First-principles data

Formula, Symmetry, Method, Remark, "Energy of mixing ΔE_mix (reference states: Mo4S5Se3 and Re4S5Se3, both in space group Pm) [meV/atom]"
ordered ReMoS2.5Se1.5, Pm, BLYP, doubtful: it includes the strain energy of another functional's geometry, 46.69